Compound & Case & Method & Remark & Result \\
\hline
amorphous In-Ga-Zn oxide (In:Ga:Zn = 2:3:1) & In atom (bonded to 4 O; to 5 O without the defect; 2.19 Å from the defect) at an O vacancy (charge 0; the missing O was bonded to 2 In and 2 Ga; nearest metals Ga at 1.6 Å, In at 2.0 Å, In at 2.2 Å, Ga at 2.2 Å and Zn at 3.5 Å) & HSE06 on r2SCAN geometries & such values missed their lab check, which had only other elements; a learned potential made the glass & quadrupole coupling constant C_Q of ¹¹⁵In 334 MHz \\
amorphous InGaO_x (In/Ga = 2/1) & In atom (bonded to 6 O at 2.10 to 2.38 Å), melt-quench model no. 4, without defects & HSE06 on r2SCAN geometries & such values missed their lab check, which had only other elements; a learned potential made the glass & quadrupole coupling constant C_Q of ¹¹⁵In -177 MHz \\
amorphous In-Ga-Zn oxide (In:Ga:Zn = 3:2:1) & In atom (bonded to 6 O at 2.10 to 2.29 Å), defect-free, quenched sample 3 & DFT-r2SCAN & such values missed their lab check, which had only other elements; a learned potential made the glass & quadrupole coupling constant C_Q of ¹¹⁵In -170 MHz; quadrupolar asymmetry 0.29 \\
amorphous InGaO_x (In/Ga = 3/1) & In atom (bonded to 5 O; 2.55 Å from the defect) at interstitial H (charge +1; as a hydroxyl; nearest metals In at 2.4 Å, In at 2.6 Å, In at 2.6 Å, In at 2.8 Å and In at 2.9 Å) & DFT-r2SCAN & such values missed their lab check, which had only other elements; a learned potential made the glass & quadrupole coupling constant C_Q of ¹¹⁵In -197 MHz; quadrupolar asymmetry 0.47 \\
amorphous InZnO_x (In/Zn = 2/1) & In atom (bonded to 5 O at 2.04 to 2.24 Å), melt-quench model no. 4, without defects & DFT-r2SCAN & such values missed their lab check, which had only other elements; a learned potential made the glass; the sign means little, as η is near 1 & quadrupole coupling constant C_Q of ¹¹⁵In -235 MHz; quadrupolar asymmetry 0.96 \\
amorphous InZnO_x (In/Zn = 5/1) & In atom (bonded to 4 O at 2.03 to 2.15 Å), melt-quench model no. 7, without defects & DFT-r2SCAN & such values missed their lab check, which had only other elements; a learned potential made the glass & quadrupole coupling constant C_Q of ¹¹⁵In -243 MHz; quadrupolar asymmetry 0.81 \\
amorphous In-Ga-Zn oxide (In:Ga:Zn = 3:1:1) & In atom (bonded to 6 O at 2.07 to 2.25 Å), defect-free, quenched sample 5 & HSE06 on r2SCAN geometries & such values missed their lab check, which had only other elements; a learned potential made the glass & quadrupole coupling constant C_Q of ¹¹⁵In -205 MHz \\
amorphous InZnO_x (In/Zn = 1/2) & In atom (bonded to 5 O; 2.45 Å from the defect) at an O vacancy (charge +2; the missing O was bonded to 3 In and 1 Zn; nearest metals In at 2.2 Å, Zn at 2.2 Å, In at 2.5 Å, In at 2.5 Å and Zn at 3.2 Å) & DFT-r2SCAN & such values missed their lab check, which had only other elements; a learned potential made the glass; includes a lasting rearrangement of the glass; the sign means little, as η is near 1 & quadrupole coupling constant C_Q of ¹¹⁵In 258 MHz; quadrupolar asymmetry 0.91 \\